DFT results

Q: What does r2SCAN meta-GGA give for Ti at the fcc Al Σ5 (310)[001] symmetric tilt GB (on an Al site at a distance of 3.0 Å from the grain boundary plane, 1 solute atom per 1.01 nm² of boundary) (remark: this method missed its lab check; may depend on the cell's size)?
A: The segregation energy relative to a substitutional site in bulk Al (negative = favorable segregation) is 0.02 eV.